Computed values

amorphous InGaZnO4 (cooled at 3 K/ps), O atom (bonded to 1 Ga and 3 Zn; to 1 In, 1 Ga and 2 Zn without the defect; 2.59 Å from the defect) at interstitial H (charge -1; as H on metal; nearest metals In at 1.8 Å, Zn at 1.9 Å, Zn at 2.1 Å, Zn at 2.3 Å and In at 3.2 Å); LAK on r2SCAN geometries (remark: such values missed their lab check; a learned potential made the glass; usually not the lowest form at this charge; includes a lasting rearrangement of the glass); ¹⁷O quadrupolar coupling constant C_Q: 2.62 MHz